- TiGeSe3 [P-1]: r2SCAN+rVV10 total magnetic moment per atom 0.00 μB per atom
- rhombohedral rubidium tin iodide (Rb₄Sn₃I₁₂) [R-3]: r2SCAN+rVV10 total magnetic moment per atom 0.00 μB per atom
- orthorhombic titanium nickel boride (Ti₃NiB₂) [Amm2]: DFT-PBE total magnetic moment per atom 0.00 μB per atom
- monoclinic Na₇Sb₆S₁₃ [C2/m]: r2SCAN+rVV10 total magnetic moment per atom 0.00 μB per atom
- orthorhombic CeNi₂ intermetallic [Imma]: DFT-PBE total magnetic moment per atom 0.00 μB per atom
- tetragonal cesium sodium manganese phosphide (CsNaMn₄P₄) [I4mm]: DFT (r2SCAN) total magnetic moment per atom 0.00 μB per atom
- tetragonal barium yttrium scandium oxide (BaYSc₂O₅) [P4/mmm]: DFT-PBE total magnetic moment per atom 0.00 μB per atom
- tetragonal thallium manganese selenide (Tl₂MnSe₄) [I-4c2]: DFT (r2SCAN) total magnetic moment per atom 0.00 μB per atom
- hexagonal Na₂Be₂AsP [P-6m2]: HSEsol total magnetic moment per atom 0.00 μB per atom
- orthorhombic BiOF [Pnma]: r2SCAN+rVV10 total magnetic moment per atom 0.00 μB per atom
- trigonal magnesium beryllium fluoride (Mg₂BeF₆) [P312]: r2SCAN0 total magnetic moment per atom 0.00 μB per atom
- cubic silver palladium chloride (Ag₂PdCl₆) [Fm-3m]: r2SCAN+rVV10 total magnetic moment per atom 0.00 μB per atom
- rhombohedral sodium nickel boride (NaNi₁₂B₆) [R-3m]: DFT-PBE total magnetic moment per atom 0.00 μB per atom
- monoclinic FeThI₄Cl₂ [C2/c]: r2SCAN+U (remark: the magnetic order is undecided) total magnetic moment per atom 0.00 μB per atom
- hexagonal holmium ruthenium boride (HoRu₃B₂) [P6/mmm]: DFT-PBE (remark: 4f moments left out) total magnetic moment per atom 0.00 μB per atom
- rhombohedral cesium molybdenum chloride (Cs₃Mo₂Cl₉) [R3m]: r2SCAN+U total magnetic moment per atom 0.43 μB per atom
- Th2AlH4 [I4/mcm]: r2SCAN+D4 total magnetic moment per atom 0.00 μB per atom
- monoclinic Ca₂BN₂(N₃) [C2/m]: hybrid DFT (HSE06) total magnetic moment per atom 0.00 μB per atom
- tetragonal Gd₂GeWO₈ [I-4]: DFT (r2SCAN) total magnetic moment per atom 0.00 μB per atom
- monoclinic Sr₂(CN₂)Cl₂ [C2/m]: DFT (r2SCAN) total magnetic moment per atom 0.00 μB per atom
- Y2CuSi3 [P6/mmm]: DFT (r2SCAN) total magnetic moment per atom 0.00 μB per atom
- ErPdBi [F-43m]: DFT-PBE (remark: 4f moments left out) total magnetic moment per atom 0.00 μB per atom
- tetragonal CaBe(CO₃)₂ [I-42d]: DFT (r2SCAN) total magnetic moment per atom 0.00 μB per atom
- ScCu2Ge2 [I4/mmm]: DFT (r2SCAN) total magnetic moment per atom 0.00 μB per atom